When Cr2Sn3Ge (Amm2) is calculated with LDA (remark: doubtful: it includes the strain energy of another functional's geometry), the energy of mixing from CrSn2 and CrGe2 in the I4/mmm structure is 44.06 meV/atom.